Computed values

When Mn4 Nb1 Pb1 (space group F-43m) is calculated with DFT-PBEsol (remark: without LO-TO splitting), the top zone-centre optical mode is 321 cm⁻¹.
When Bi1 Mo1 N3 (space group Cmcm) is calculated with DFT-HSE06 (remark: without LO-TO splitting), the top zone-centre optical mode is 935 cm⁻¹.
We ran PET-OMAD-S (machine-learned potential) on blue gold (AuIn2) (+0.8% strain applied along the [111] axis) (remark: without LO-TO splitting) and found that its top zone-centre optical mode is 117 cm⁻¹.
When As4 Pd1 Sr3 (space group Immm) is calculated with DFT-PBEsol (remark: without LO-TO splitting), the top zone-centre optical mode is 241 cm⁻¹.
When Nb1 Se4 Ti1 (space group P2/m) is calculated with r²SCAN+D3(BJ) (remark: without LO-TO splitting), the top zone-centre optical mode is 315 cm⁻¹.
When Al1 Ga1 In2 P4 (space group P3m1) is calculated with DFT-HSE06 (remark: without LO-TO splitting), the top zone-centre optical mode is 443 cm⁻¹.
We ran r²SCAN+D3(BJ) on InSnTe3 (space group P-31m) (remark: without LO-TO splitting) and found that its top zone-centre optical mode is 206 cm⁻¹.
When Ag1 Au1 Ga4 In2 La2 (space group C2) is calculated with DFT-r2SCAN (remark: without LO-TO splitting), the top zone-centre optical mode is 223 cm⁻¹.